When Pca2₁ ZrO2 with 6.25% Ga on cation sites, compensated by vacancies on 1.56% of O sites ((001) film, biaxial strain ε = +1%, one quasi-random cation arrangement in a Zr30Ga2O63 cell) is calculated with r2SCAN+rVV10, the mean Born effective charge of Ga is 3.48 e, the mean Born effective charge of Zr is 5.34 e and the mean Born effective charge of O is -2.65 e.